First-principles data

When Be on Al's site next to Si on Al's site in wurtzite AlN (P63mc) (charge +1, spin 1/2, about Cs symmetry, nucleus: N with 4 Al at 1.89 Å, 2.89 Å from the atom with the most spin) is calculated with PBEsol on HSE06 geometries, the ¹⁴N isotropic hyperfine coupling constant is 2.38 MHz, the ¹⁴N anisotropic hyperfine constant b (A∥ = a + 2b) is 3.10 MHz, the ¹⁴N nuclear quadrupole coupling constant is 0.30 MHz and the spin density integrated over the atom's Voronoi cell is 0.058 electrons.